Calculated properties

With r2SCAN meta-GGA, we obtain for CaLaIrZn (Amm2) an E_f of -0.54 eV per atom. Calculations on PbTcF₆ (C2/m) with r2SCAN shifted to the HSE06 gap yield a principal refractive index at 589 nm (9° from a) of 1.61, an index of refraction for b-polarized light (589 nm) of 1.63 and a n(589 nm) nearly ⊥ ab of 1.63. With r2SCAN+U, we obtain for K₂NiPuO₆ (I4/mmm) a DOS effective mass m_d* of the conduction band of 9.2 m_e, a N_c at 300 K of 7e+20 per cm³, an E(next same-spin CB) − E(lowest CB) of 1.00 eV, an energy distance to the bottom of the conduction band of opposite spin of 1.26 eV, an effective hole mass of 1.8 m_e and a m*_DOS,h of 2.9 m_e. Calculations on La₃Cu₄Au₂ (C2/m) with r2SCAN meta-GGA yield a La 5d partial density of states at the Fermi level per eV per La atom of 1.01, a La 4f partial density of states at the Fermi level per eV per La atom of 0.12, a Cu 3d partial density of states at the Fermi level per eV per Cu atom of 0.067 and an Au 5d partial density of states at the Fermi level per eV per Au atom of 0.056. With r2SCAN meta-GGA, we obtain for TaBe3 (R-3m) a spectral reflectance R(λ) at 450 nm of 47 %, a spectral reflectance R(λ) at 550 nm of 49 %, a spectral reflectance R(λ) at 633 nm of 54 % and a spectral reflectance R(λ) at 650 nm of 55 %. Calculations on TaVSi (P6̄2m) with r2SCAN meta-GGA yield a mean Bader charge on tantalum atoms of 0.83 e, a mean Bader charge on vanadium atoms of 0.71 e and a mean Bader charge on silicon atoms of -1.54 e. With r2SCAN+U, we obtain for CaMg₃₀TiO₃₂ (P4/mmm) a Ti 3d electron count per atom (filled states) of 2.6, a centre of gravity of the occupied Ti 3d states with respect to the top of the valence band of -2.01 eV, an O 2p electron count per atom (filled states) of 5.5 and a centre of gravity of the occupied O 2p states with respect to the top of the valence band of -6.09 eV. Calculations on La₂MgPt₄Sb₃ (P4̄m2) with r2SCAN meta-GGA yield a real relative permittivity (n² − k²) at 633 nm of 2.7 and an imaginary part of the dielectric function at 633 nm of 15.